Computed values

monoclinic ordered Cd0.5Zn0.5Se0.75Te0.25 (Cm), (010)-oriented surface, thickness t = 10.5 Å | GGA-PBEsol | mean distance to the nearest neighbour: 2.495 Å | distance between the film's outermost nuclei: 9.439 Å | shortest distance between two atoms: 2.376 Å
cubic aluminum antimonide, (110)-oriented surface, thickness t = 13.1 Å | PBE+D4 | ionization potential: 4.93 eV [experimental value: ionisation energy = 5.15 eV (single crystal, (110) face, photoelectric threshold)]
sodium bismuth sulfide, slab model of the (11-20) surface, ≈8-Å-thick layer, film plane {110} in the underlying cubic frame | GGA-PBEsol | lattice constant a: 6.950 Å | lattice constant b: 7.109 Å | mean distance to the nearest neighbour: 2.628 Å | height between the outermost atoms: 5.962 Å
trigonal germanium diselenide (P-3m1), nanosheet, 4-layer | DFT-LDA | density of states within about 0.2 eV of the Fermi level: 0.316 states/eV per atom
rhombohedral CrCl3 (R-3), neutral Cl vacancy, 32-atom cell, Cl-rich | rev-vdW-DF2 | defect formation energy: 2.77 eV
cubic TlAs (F-43m), (110)-oriented surface, thickness t = 9.0 Å | MACE-MPA-0 (machine-learned potential) | surface energy: 0.26 J/m²
rhombohedral SbAsI6 (R3), nanosheet, 2-layer | r2SCAN+D3(BJ) | mean distance to the nearest neighbour: 2.857 Å | height between the outermost atoms: 10.32 Å | mean spacing of the layers: 6.868 Å
trigonal Ti3NbAl2C2 (P3m1), point defect Ge_C (next to 6 Ti), doped with 25% germanium | GGA-PBE | density of states within about 0.4 eV of the Fermi level: 0.504 states/eV per atom
orthorhombic tantala (Cmmm), (010)-oriented surface, thickness t = 13.0 Å | GGA-PBEsol | ionization potential: 5.64 eV
trigonal Sn2SiGe3 (P3m1), (11-20)-oriented surface, film thickness: 6.4 Å, termination: H | GGA-PBE | distance between the film's outermost nuclei other than H: 4.378 Å | shortest distance between two atoms other than H: 2.437 Å
orthorhombic Si3Ge2Sn (Imm2), (010)-oriented surface, film thickness: 6.0 Å, termination: H | MACE-MPA-0 (machine-learned potential) | surface energy relative to the bulk and H2 molecules: 0.173 J/m²
trigonal GaBAs2 (P3m1), (11-20)-oriented surface, thickness t = 9.3 Å | GGA-PBE | mean distance to the nearest neighbour: 2.203 Å | distance between the film's outermost nuclei: 8.727 Å | shortest distance between two atoms: 1.985 Å
monoclinic AgAl6 (C2/m), point defect Ag_Al^{×} (next to 2 Ag and 10 Al), supercell size: 28 atoms, chemical potential limit: Al-rich | PET-MAD-S 1.6 (machine-learned potential) | defect formation energy: -0.03 eV
rock-salt magnesium oxide, (110)-oriented surface, thickness t = 15.0 Å | PBE0@PBE | calculated band gap: 4.40 eV [experimental value: bulk MgO (Fm-3m): band gap = 7.67 eV (ground-state structure, not zinc-blende; at Γ)]
trigonal ordered GaP0.5As0.5 (P3m1), (11-20)-oriented surface, thickness t = 7.9 Å | r2SCAN meta-GGA | electron affinity: 3.78 eV
tetragonal Co2HfSi2 (I4/mmm), point defect V_Si^{×}, simulation box of 25 atoms | GGA-PBEsol | mean outward shift of the defect site's first shell of neighbours: -0.174 Å | largest shift of a host atom: 0.254 Å